First-principles data

Formula & Space group & System & Functional & Remark & Result \\
\hline
2H-MoS$_2$ & - & oxygen substituting for sulfur, 2H polytype, at the measured lattice, charge 0, C3v symmetry, local vibrational mode: the 2nd highest of 3, 2-fold degenerate & r²SCAN & may lie within the host's longitudinal optical band & share of the mode's kinetic energy (on the defect's O) 0.86; share of the mode's kinetic energy (on a Mo 2.06 Å from the defect's O, the highest in share of 3 such) 0.04; share of the mode's kinetic energy (on a Mo 2.06 Å from the defect's O, the 2nd highest in share of 3 such) 0.04; share of the mode's kinetic energy (on a Mo 2.06 Å from the defect's O, the 3rd highest in share of 3 such) 0.04 \\
4H-SiC & P63mc & C on Si's site next to vanadium (V, which isn't a vacancy) on Si's site, 4H polytype, charge 0, C1 symmetry, local vibrational mode: the 3rd highest of 6, mostly of atoms other than the defect's C, in a phonon gap & r²SCAN & - & share of the mode's kinetic energy (on a nearby V) 0.02 \\
wurtzite GaN & #186 & defect pair of a native nitrogen interstitial and silicon substituting for gallium, charge +1, Cs symmetry, local vibrational mode: the 4th highest of 11 & r²SCAN & may lie within the host's longitudinal optical band & share of the mode's kinetic energy (on an N 1.35 Å from the defect's N) 0.32; share of the mode's kinetic energy (on an N 1.78 Å from the defect's Si, the higher in share of 2 such) 0.19; share of the mode's kinetic energy (on the defect's Si) 0.14; share of the mode's kinetic energy (on an N 1.78 Å from the defect's Si, the lower in share of 2 such) 0.13 \\
periclase (MgO) & - & defect pair of boron substituting for magnesium and boron substituting for magnesium, charge -1, C2v symmetry, local vibrational mode: the 4th highest of 5, shared by the defect's B and B & r²SCAN & - & share of the mode's kinetic energy (on one of the defect's two B) 0.33; share of the mode's kinetic energy (on the other of the defect's two B) 0.31; share of the mode's kinetic energy (on an O 1.51 Å from the defect's B, the higher in share of 2 such) 0.10; share of the mode's kinetic energy (on an O 1.51 Å from the defect's B, the lower in share of 2 such) 0.10; share of the mode's kinetic energy (on an O 1.45 Å from the defect's B, the higher in share of 2 such) 0.02; share of the mode's kinetic energy (on an O 1.45 Å from the defect's B, the lower in share of 2 such) 0.02 \\
zincblende AlAs & - & defect pair of an arsenic vacancy and carbon substituting for arsenic, charge 0, Cs symmetry, local vibrational mode: the 5th highest of 11 found about its light atoms, mostly of atoms other than the defect's C, in a phonon gap & r²SCAN & the defect has a further local mode, which wasn't calculated & share of the mode's kinetic energy (on a nearby Al) 0.22; share of the mode's kinetic energy (on an Al 2.04 Å from the defect's C, the highest in share of 3 such) 0.20; share of the mode's kinetic energy (on an Al 2.04 Å from the defect's C, the 2nd highest in share of 3 such) 0.16; share of the mode's kinetic energy (on an Al 2.04 Å from the defect's C, the 3rd highest in share of 3 such) 0.03 \\
bixbyite In2O3 & Ia-3 & Si on In's site next to Zn on In's site, charge 0, C1 symmetry, local vibrational mode: the 2nd highest of 4 found about its light atoms, mainly a stretch of O-Si & r²SCAN & the structure may be metastable in r2SCAN & share of the mode's kinetic energy (on an O 1.69 Å from the defect's Si, the higher in share of 2 such) 0.54; share of the mode's kinetic energy (on the defect's Si) 0.21; share of the mode's kinetic energy (on an O 1.69 Å from the defect's Si, the lower in share of 2 such) 0.18; share of the mode's kinetic energy (on an O 1.66 Å from the defect's Si) 0.03; angle of the motion from a ⟨110⟩ direction (for the defect's Si) 16 degrees \\